Simulation summary

| Formula | Space group | Case | Theory | Remark | Result | lab value |
|---|---|---|---|---|---|---|
| Ba₄HfAs₄ | P4̄3n | temperature: 300 | r2SCAN+rVV10 | - | κ_L along c at 300 K (r2SCAN-BTE) 0.97 W/(m·K) | - |
| MgSiSe₃ | Cm | - | r²SCAN | - | bulk modulus B_0 29 GPa | - |
| Y5Sb4Se | I4/m | spin-orbit: if heavy | the bands' velocities (r2SCAN, with PBEsol's spin-orbit correction) | - | r²SCAN intraband plasma frequency with spin-orbit coupling correction, if any 3.23 eV | - |
| Fe₂CoRh | P4/mmm | - | r²SCAN | - | bulk modulus B_0 203 GPa | - |
| Y₅Pt₂In₄ | Pbam | - | r²SCAN | - | mean interband contribution to Im ε between 800 and 2500 nm 33.2; spectrally averaged (700–1350 nm) volume-normalised absorption of a small nanosphere in water 5.6 μm² per μm³; spectrally averaged (400–700 nm) volume-normalised absorption of a small nanosphere in water 15.7 μm² per μm³ | - |
| TlGaGeSiO₆ | I4₁/a | - | r²SCAN | - | formation enthalpy -2.12 eV atom⁻¹ | - |
| MnCoP₈ | C2/c | - | r²SCAN | - | magnetic moment per atom 0.00 Bohr magnetons per atom | - |
| IrCdBi | F4̄3m | - | r2SCAN+rVV10 | - | formation enthalpy 0.09 eV atom⁻¹ | - |
| RbKBa₂Ti₂Nb₂O₁₂ | Pm | - | HSE06 | - | calculated E_g^SOC 3.80 eV | - |
| Ac₄SbS₃ | C2/m | - | r²SCAN | - | modulus of elasticity in shear 36 GPa; elastic modulus 92 GPa | - |
| Sc₂ZrN₃ | Immm | spin-orbit: if heavy | phonons alone in r2SCAN, at 300 K | - | phonon contribution to the electrical resistivity at 300 K 11.18 μΩ cm; r2SCAN electron mean free path at 300 K, including any spin-orbit correction 12.9 nm | - |
| Ca₄SnTe₅ | P4/nmm | - | r2SCAN+rVV10 | - | ρ 4.76 g/cm³; formation energy ΔE_cp relative to the most competing phases 8 meV per atom; crystal binding energy relative to isolated atoms 4.07 eV atom⁻¹ | - |
| ScPSe₄ | C2/m | - | HSEsol | - | calculated min. direct gap 1.66 eV; ρ 4.14 g/cm³; formation energy ΔE_cp relative to the most competing phases 9 meV per atom | - |
| NiCuSi₄ | P4/mmm | - | GGA-PBEsol | - | volume per atom 13.9 Å^3/atom | - |
| Cs₂Rb₂Te₃S₃ | P1 | (1̄11) face | r2SCAN+rVV10 | - | specific surface energy 0.28 J m-2 | - |
| dimagnesium silicate | I4̄2d | - | HSE06 | - | calculated band gap 6.39 eV | Mg2SiO4 (forsterite, Pnma): band gap = 7.8 eV |
| 2H-barium manganese trioxide | P6₃/mmc | - | r2SCAN+U | - | formation enthalpy -2.54 eV atom⁻¹ | - |
| Li₂BC | R3m | - | r²SCAN | - | formation enthalpy -0.32 eV atom⁻¹ | - |
| corundum-type Co₄Nb₂O₉ | - | temperature: 300 | HSE06 | - | Γ_4ph/Γ_total of heat-carrying modes (300 K, BTE, HSE06) 10.1 %; Λ_50 at 300 K (phonon BTE, HSE06) 25.3 nm | - |
| LaAgCd₁₀ | I4₁/amd | - | r²SCAN | - | bulk modulus B_0 66 GPa | - |
| BaNi₂ | P2₁/m | - | r2SCAN+rVV10, at 300 K with vibrations | - | equilibrium volume at 300 K (r2SCAN + phonons) 27.85 Å^3/atom | - |
| ZnIn2SnAs4 | I-42m | - | rev-vdW-DF2 | - | volume per atom 27.4 Å^3/atom | - |
| Cs₂ZnSnTe₄ | I4̄2m | - | r2SCAN+rVV10 | - | calculated band gap 1.09 eV | - |
| KAuS | Cmcm | - | r2SCAN+rVV10 | - | formation enthalpy -0.77 eV atom⁻¹ | - |
| LiGeAsO₅ | C2/m | - | HSE06 | - | calculated min. direct gap 5.28 eV | - |
| Sb₂OSe₂ | C2/m | - | phonons at Γ and the response to a field (r2SCAN+rVV10) | - | static relative permittivity supplied to AMSET 64.9; effective polar phonon energy 29 meV | - |
| CaHf₆TiCo₆PtSb₇As | R3m | - | r²SCAN | - | modulus of elasticity in shear 73 GPa; elastic modulus 184 GPa | - |
| Rb₂TlCuGeTe₄ | P2₁2₁2₁ | temperature: 300 | Boltzmann equation in PET-MAD, on a structure that the potential relaxed and DFT didn't | - | fractional contribution of the wave-like channel to κ_ph at T = 300 K from the BTE using a machine-learning potential (MLP) 52.38 %; four-phonon scattering rate normalized to the total rate for heat-carrying phonons at 300 K (BTE with MLP force constants) 11.0 %; mean free path above which phonons carry half of the heat at 300 K (Boltzmann transport, machine-learned potential) 7.7 nm; lattice contribution to the a-axis thermal conductivity at 300 K (MLFF + BTE) 0.19 W/(m·K); κ_L along b at 300 K (BTE, MLIP) 0.23 W/(m·K); c-axis lattice thermal conductivity at 300 K from the Boltzmann transport equation with a machine-learned potential 0.23 W/(m·K) | - |
| MgBe₂O₃ | Cmc2₁ | - | HSE06 | - | calculated band gap 7.25 eV | - |
| MgTi₂WN₄ | P6₃/mmc | - | r2SCAN, for the best-conducting or the mean polarisation | above a zero of ε1 at 0.28 eV that is too damped to count | energy ħω_pl of the lowest plasma resonance (highest-conductivity or mean polarisation) 15.15 eV | - |
| Sc3SiCl3 | I4132 | - | r²SCAN | - | current spin polarisation (positive for majority spin) 0.00 %; smallest principal value of the plasma frequency tensor 1.86 eV; maximum plasma frequency over all directions 1.86 eV; ρλ product 42.0 10⁻¹⁶ Ω m²; (ρλ)_min (best transport axis) 42.0 10⁻¹⁶ Ω m²; ρλ along the worst axis 42.0 10⁻¹⁶ Ω m² | - |
| ordered Ga₀.₂₅Al₀.₇₅N | P4̄3m | temperature: 300, mass of: Ga, mass: 27.0 | Boltzmann equation in r2SCAN, with Ga's mass set to 27 | - | off-diagonal share of the phonon thermal conductivity at 300 K from r2SCAN Boltzmann transport with one atomic species assigned a different mass 1.00 %; 4-phonon to total scattering rate ratio τ_4ph⁻¹/τ_tot⁻¹ for heat-carrying modes with one element's mass rescaled (phonon BTE, r2SCAN, 300 K) 2.0 %; phonon mean free path at 50% cumulative lattice thermal conductivity at 300 K (BTE, r2SCAN, one element's mass changed) 176.1 nm; BTE-calculated LTC along the a axis at 300 K using r2SCAN with one element assigned a different mass 236.29 W/(m·K); κ_L along b at 300 K (r2SCAN, phonon BTE, modified mass for one element) 236.29 W/(m·K); r²SCAN Boltzmann transport lattice thermal conductivity κ_lat along c at 300 K with an artificial mass for one element 236.29 W/(m·K) | - |